First-principles data

r2SCAN+SOC run on hexagonal HfNbRh6 (P-6m2), Au replacing Rh (Au_Rh) (site 2 of 2), 1 out of 18 finished: substitution energy = 0.31 eV
HSE06 run on AuCu2Sn4, (0001) film, about 9 Å thick (on the ordered crystal's own axes) finished: calculated band gap = 0.00 eV
PBEsol run on monoclinic Pb3Cu2In2 (P2/m) finished: volume = 23.3 Å³/atom
PBEsol run on tetragonal Co4ZnAl5(110) slab (P4/mmm), 4.0 Å thick layer finished: density of states within about 0.2 eV of the Fermi level = 1.131 states/eV per atom
HSE12s run on CsCaBr3 (Cmcm), (100) surface, 8.6 Å film finished: calculated band gap = 4.56 eV
r2SCAN+SOC run on tetragonal TaCu4Zn5 (P4/mmm), neutral Cu on the Ta site (Cu_Ta), periodic cell with 40 atoms finished: density of states within about 0.4 eV of the Fermi level = 0.294 states/eV per atom
PET-OMAD-S (machine-learned potential) run on hexagonal Nb4BC7 (P-6m2) (remark: doubtful: it relaxed to a cell whose proportions differ from the given one's by over 8%) finished: highest zone-centre vibration of the computed cell = 1014 cm⁻¹, energy of mixing from NbB2 and NbC2 in the P63/mmc structure = -105.9 meV/atom
HISS run on monoclinic Ti2V3C4(001) slab (C2/m), 12.7 Å thick layer finished: work function = 3.04 eV
r2SCAN+rVV10 run on trigonal Co3AuSn2(10-10) slab (P-3m1), 3.7 Å thick layer finished: work function = 4.48 eV
LDA run on orthorhombic ordered Si0.5Ge0.375Sn0.125 (Cmm2), neutral vacancy on the Si sublattice (V_Si) (next to 2 Ge and 2 Si), relative to the pure elements, supercell of 32 atoms (remark: doubtful: it includes the strain energy of another functional's geometry) finished: formation energy = 2.95 eV
optB86b-vdW run on LaIrCoSi2 (I-4m2), neutral Si-on-Co antisite, 25-atom cell finished: density of states within about 0.4 eV of the Fermi level = 0.559 states/eV per atom
r2SCAN+D3(BJ) run on triclinic Zr2Sn3S5Se5 (P1), P replacing S (P_S) (site 1 of 5), 1 out of 10 finished: substitution energy = 2.19 eV
HSE06 run on triclinic Pb2SnSeTe2 (P1), neutral Sn on the Te site (Sn_Te) (site 1 of 4), relative to the pure elements, supercell of 24 atoms (remark: doubtful: it includes the strain energy of another functional's geometry) finished: formation energy = 1.89 eV
PBEsol run on rhombohedral Mg2IrInO6 (R3) (remark: not the ground state) finished: largest spin moment on one atom = 0.925 μB
r2SCAN run on triclinic Pt2Pd8Sn (P-1), neutral vacancy on the Pt sublattice (V_Pt), periodic cell with 33 atoms finished: mean outward shift of the defect site's first shell of neighbours = -0.034 Å, largest shift of a host atom = 0.097 Å
PBEsol+D3(BJ) run on orthorhombic SrAsF (Cmcm) finished: calculated band gap = 0.00 eV